DFT results

Within PBEsol, the band of the bend of OH bonded to Hf and O (mixed with the torsion of OH bonded to Si; bend of OH bonded to Hf and Si; the lower in wavenumber of 2 such; 2 modes per cell) at the reacting site after the step O-HfCl3* + H2O2 → O-HfCl2(OOH)* + HCl (earlier: HfCl4 binds at O-H and loses Cl as HCl) on α-cristobalite SiO₂(101) surface with 4.9 single silanol groups per nm² (A_cell = 1.6 nm²) (remark: not checked against measurements; the product may have lower forms; less sure, as it couples to atoms that were held) is found to have an infrared intensity I_⊥ (per cell, field perpendicular to the surface plane) of 21 km/mol.